First-principles data

We ran r2SCAN+rVV10 on Li5AsO (space group P2_1/m, No. 11) and found that its shear elastic modulus is 39 GPa and its Young's modulus (Y) is 91 GPa. We ran DFT-r2SCAN on Y4MoFe7Si8 (space group C2, No. 5) and found that its shear elastic modulus is 71 GPa and its Young's modulus (Y) is 179 GPa.